First-principles data

With PBE, we obtain for the (110) surface of Heusler LiPd2Ga (Fm-3m) (10.5 Å film) an electron work function of 4.2 eV.

With HSE06, we obtain for the (100) surface of SrCa2MgPb2 (Pmn21) (10.2 Å film) (remark: doubtful: the step to a band edge, which was taken from another method's bands, may not hold here) an electron work function of 3.4 eV.

With r²SCAN, we obtain for a thin film exposing the (010) face of HfVO4 (approximately 13 Å in thickness, {110}-oriented in the parent tetragonal frame, sulfur in place of the outermost oxygen) an electron work function of 5.8 eV.

With PBEsol, we obtain for the (110) face of cubic NbCoPb (F-43m) (10.6 Å thin film) an electron work function of 4.3 eV.

With PBE, we obtain for the (100) face of orthorhombic MoGeSi (Pmn21) (8.4 Å thin film) an electron work function of 4.7 eV.

Calculations on the (100) surface of MgSc2V2Cd (Cmmm) (3.8 Å film) with PBEsol yield an electron work function of 3.2 eV.

With r²SCAN, we obtain for a thin film exposing the (100) face of Y2AlSnGe2 (film thickness ~10 Å, plane indexed on the ordered lattice) an electron work function of 3.1 eV.

With PBE, we obtain for the (111) face of gold (4.7 Å thin film) an electron work function of 5.5 eV. In experiments on it, the work function is 5.3 eV (single crystal, (111) face).

Calculations on the (110) face of orthorhombic PtCuAl4 (Cmme) (8.9 Å thin film) with r2SCAN+rVV10 yield an electron work function of 4.6 eV.

With optB88-vdW, we obtain for a (11-20) film of YGa2 (about 8 Å thick) an electron work function of 4.5 eV.

With LDA, we obtain for the (11-20) face of trigonal CSi2 (P3m1) (4.8 Å thin film) an electron work function of 5.2 eV.

With PBE, we obtain for the (0001) face of hexagonal NaMo3Se3 (P63/m) (4.5 Å thin film) (remark: doubtful) an electron work function of 4.2 eV.

Calculations on the (11-20) face of rhombohedral GeSi5C2 (R3m) (8.2 Å thin film) with PBE+D3(BJ) yield an electron work function of 4.7 eV.

Calculations on the (111) face of L12 LuGa3 (12.0 Å thin film) with SCAN yield an electron work function of 4.2 eV.

With r2SCAN+rVV10, we obtain for a (001) film of PdGe (about 10 Å thick) an electron work function of 4.7 eV.

With optB88-vdW, we obtain for a thin film exposing the (001) face of niobium monohydride (≈8 Å thick, H → Br substitution at the outermost H sites) an electron work function of 3.9 eV.